1. Ba2PdGe in P21/m, (001) surface: r2SCAN surface energy 0.35 J/m2